Simulation summary

At the r2SCAN meta-GGA level, substitutional bismuth on the copper site (BiCu) in copper cobalt sulfide (I41/amd, No. 141) (1 out of 4) shows an electronic density of states near the Fermi level (within about 0.4 eV) of 0.301 states/eV per atom.